As_Si at the a-Ti0.50Si0.50/Si contact (sample 7, plane 2, site 2, neighbours: 1 Ti, 4 Si) | HSE06 + SOC | energy change on segregation from the bulk -0.83 eV | electron Schottky barrier shift Δφ_Bn -0.170 eV
aluminum impurity occupying silicon site 1 in plane 4, surrounded by 4 Si, at an amorphous Ti0.50Si0.50 contact on silicon (sample 14) | r²SCAN (VASP, relaxed, k points: 4) | energy change on segregation from the bulk -0.85 eV | electron Schottky barrier shift Δφ_Bn 0.517 eV | ΔV on dopant incorporation -2.53 Å^3
substitutional P at Ge site 6, coordinated by 5 Ti, 1 Ge and 1 Si, on the film side of the a-Ti0.50(Si,Ge)0.50/Si0.5Ge0.5 interface (wide sample 4) | r²SCAN (VASP, relaxed, cutoff ev: 420, datasets: semicore) | energy change on segregation from the bulk -1.12 eV | electron Schottky barrier shift Δφ_Bn 0.007 eV | ΔV on dopant incorporation -0.622 Å^3
indium impurity occupying silicon site 3 in plane 5, surrounded by 4 Si, at an amorphous Ti0.50Si0.50 contact on silicon (sample 8) | r²SCAN (VASP, relaxed) | energy change on segregation from the bulk -0.16 eV | electron Schottky barrier shift Δφ_Bn 0.913 eV | ΔV on dopant incorporation 6.56 Å^3
boron impurity occupying silicon site 1 in plane 2, surrounded by 4 Si, at an amorphous Ti0.50Si0.50 contact on silicon (sample 22) | HSE06 + SOC | energy change on segregation from the bulk -0.85 eV | electron Schottky barrier shift Δφ_Bn 0.428 eV
Ga_Ge on the film side of the a-Ti0.33(Si,Ge)0.67/Si0.5Ge0.5 contact (sample 3, site 6, neighbors: 3 Ti + 1 Ge + 2 Si) | r²SCAN (our DFT code, unrelaxed, k points: 2) | energy change on segregation from the bulk -0.51 eV | electron Schottky barrier shift Δφ_Bn 0.043 eV
Ga for Si in plane 3 (site 3, with 4 Si as neighbours) at a contact of amorphous Ni0.50Si0.50 on Si, sample 4 | r²SCAN (our DFT code, unrelaxed) | energy change on segregation from the bulk -0.15 eV | electron Schottky barrier shift Δφ_Bn 0.377 eV
substitutional In at Ge site 15, coordinated by 5 Ti, 2 Ge and 2 Si, on the film side of the a-Ti0.50(Si,Ge)0.50/Si0.5Ge0.5 interface (wide sample 4) | HSE06 (VASP, unrelaxed, spin orbit: False) | energy change on segregation from the bulk -0.47 eV | electron Schottky barrier shift Δφ_Bn 0.01 eV
aluminum dopant replacing germanium at site 4 of atomic plane 3 (coordinated by 3 Ge and 1 Si) at the interface between Si0.5Ge0.5 and amorphous Ti0.62(Si,Ge)0.38, sample 2 | r²SCAN (our DFT code, on VASP's structure) | energy change on segregation from the bulk -0.48 eV | electron Schottky barrier shift Δφ_Bn 0.463 eV
antimony impurity occupying silicon site 4 in plane 3, surrounded by 4 Si, at an amorphous Ti0.50Si0.50 contact on silicon (sample 15) | HSE06 + SOC | energy change on segregation from the bulk -0.79 eV | electron Schottky barrier shift Δφ_Bn -0.521 eV
S substituting for Ge in an amorphous Ti0.62(Si,Ge)0.38 contact film on Si0.5Ge0.5 (sample 4, site 6, 7 Ti and 2 Si neighbors) | r²SCAN (VASP, unrelaxed, k points: 2) | energy change on segregation from the bulk -2.48 eV | electron Schottky barrier shift Δφ_Bn -0.024 eV
antimony impurity occupying silicon site 1 in plane 3, surrounded by 4 Si, at an amorphous Ni0.50Si0.50 contact on silicon (sample 3) | r²SCAN (VASP, unrelaxed, k points: 4, spin orbit: False) | energy change on segregation from the bulk -0.52 eV | electron Schottky barrier shift Δφ_Bn -0.890 eV
P for Ge in plane 3 (site 1, with 4 Ge as neighbours) at a contact of amorphous Ti0.50Ge0.50 on Ge, sample 2 | r²SCAN (VASP, unrelaxed, k points: 2) | energy change on segregation from the bulk -0.43 eV | electron Schottky barrier shift Δφ_Bn -0.505 eV
boron impurity occupying silicon site 1 in plane 2, surrounded by 4 Si, at an amorphous Ni0.50Si0.50 contact on silicon (sample 3) | HSE06 + SOC | energy change on segregation from the bulk -0.35 eV | electron Schottky barrier shift Δφ_Bn 0.413 eV
boron dopant replacing germanium at site 3 of atomic plane 3 (coordinated by 2 Ge and 2 Si) at the interface between Si0.5Ge0.5 and amorphous Ti0.50(Si,Ge)0.50, sample 3 | HSE06 + SOC | energy change on segregation from the bulk -0.41 eV | electron Schottky barrier shift Δφ_Bn 0.439 eV
Sn impurity occupying Si site 7 in the amorphous Ti0.50Si0.50 contact film on Si (sample 15, neighbouring atoms: 7 Ti and 1 Si) | HSE06 + SOC | energy change on segregation from the bulk -0.29 eV | electron Schottky barrier shift Δφ_Bn -0.034 eV
arsenic dopant replacing germanium at site 3 of atomic plane 4 (coordinated by 1 Ge and 3 Si) at the interface between Si0.5Ge0.5 and amorphous Ti0.50(Si,Ge)0.50, sample 2 | r²SCAN (VASP, unrelaxed, k points: 8) | energy change on segregation from the bulk -0.41 eV | electron Schottky barrier shift Δφ_Bn -0.356 eV
selenium dopant replacing germanium at site 3 of atomic plane 4 (coordinated by 1 Ge and 3 Si) at the interface between Si0.5Ge0.5 and amorphous Ti0.33(Si,Ge)0.67, sample 4 | HSE06 + SOC | energy change on segregation from the bulk -0.46 eV | electron Schottky barrier shift Δφ_Bn -0.452 eV
S_Si at the a-Ti0.50Si0.50/Si contact (sample 13, plane 1, site 2, neighbours: 2 Ti, 3 Si) | r²SCAN (VASP, unrelaxed) | energy change on segregation from the bulk -1.14 eV | electron Schottky barrier shift Δφ_Bn -0.196 eV
antimony impurity occupying germanium site 1 in plane 4, surrounded by 4 Ge, at an amorphous Ti0.50Ge0.50 contact on germanium (sample 1) | r²SCAN (VASP, relaxed) | energy change on segregation from the bulk -0.29 eV | electron Schottky barrier shift Δφ_Bn -0.631 eV | ΔV on dopant incorporation 9.00 Å^3
tin impurity occupying silicon site 1 in plane 2, surrounded by 4 Si, at an amorphous Mo0.33Si0.67 contact on silicon (sample 2) | r²SCAN (our DFT code, on VASP's structure) | energy change on segregation from the bulk -0.1 eV | electron Schottky barrier shift Δφ_Bn -0.04 eV
antimony impurity occupying silicon site 1 in plane 4, surrounded by 4 Si, at an amorphous Mo0.33Si0.67 contact on silicon (sample 2) | r²SCAN (our DFT code, on VASP's structure, k points: 4, spin orbit: False) | energy change on segregation from the bulk -0.54 eV | electron Schottky barrier shift Δφ_Bn -0.807 eV
Se in a void on the film side of the a-Hf0.50Si0.50/Si interface (sample 4, site 3, coordinated by 2 Hf and 5 Si) | r²SCAN (VASP, relaxed) | energy change on segregation from the bulk -0.38 eV | electron Schottky barrier shift Δφ_Bn -0.043 eV | ΔV on dopant incorporation 13.5 Å^3
arsenic impurity occupying silicon site 1 in plane 4, surrounded by 4 Si, at an amorphous Pt0.50Si0.50 contact on silicon (sample 3) | r²SCAN (VASP, relaxed, k points: 4, spin orbit: False) | energy change on segregation from the bulk -0.69 eV | electron Schottky barrier shift Δφ_Bn -0.937 eV | ΔV on dopant incorporation 1.83 Å^3
P for Si in plane 5 (site 1, with 4 Si as neighbours) at a contact of amorphous Ti0.50Si0.50 on Si, sample 17 | r²SCAN (VASP, unrelaxed, k points: 4) | energy change on segregation from the bulk -0.35 eV | electron Schottky barrier shift Δφ_Bn -0.899 eV
selenium impurity occupying silicon site 1 in plane 3, surrounded by 4 Si, at an amorphous Ti0.50Si0.50 contact on silicon (sample 14) | HSE06 + SOC (remark: the film changed) | energy change on segregation from the bulk -1.51 eV | electron Schottky barrier shift Δφ_Bn -0.140 eV
Ga_Si at the a-Ti0.50Si0.50/Si contact (sample 6, plane 1, site 1, neighbours: 2 Ti, 4 Si) | HSE06 + SOC | energy change on segregation from the bulk -1.02 eV | electron Schottky barrier shift Δφ_Bn 0.165 eV
aluminum impurity occupying silicon site 3 in plane 2, surrounded by 4 Si, at an amorphous Ni0.50Si0.50 contact on silicon (sample 4) | r²SCAN (our DFT code, unrelaxed) | energy change on segregation from the bulk -0.08 eV | electron Schottky barrier shift Δφ_Bn 0.202 eV
In impurity occupying Si site 1 in the amorphous Co0.50Si0.50 contact film on Si (sample 1, neighbouring atoms: 4 Co and 2 Si) | HSE06 + SOC | energy change on segregation from the bulk -1.69 eV | electron Schottky barrier shift Δφ_Bn -0.07 eV
C dopant in a void of the amorphous Ti0.50Si0.50 contact layer on Si (sample 12, site 1, no neighboring atoms) | HSE06 + SOC | energy change on segregation from the bulk -0.61 eV | electron Schottky barrier shift Δφ_Bn -0.126 eV
S impurity occupying Ge site 2 in the amorphous Ni0.50Ge0.50 contact film on Ge (sample 3, neighbouring atoms: 2 Ni and 3 Ge) | HSE06 + SOC | energy change on segregation from the bulk -2.16 eV | electron Schottky barrier shift Δφ_Bn -0.154 eV
As impurity occupying Ge site 7 in the amorphous Ti0.50Ge0.50 contact film on Ge (sample 2, neighbouring atoms: 4 Ti and 1 Ge) | HSE06 + SOC | energy change on segregation from the bulk -1.55 eV | electron Schottky barrier shift Δφ_Bn 0.015 eV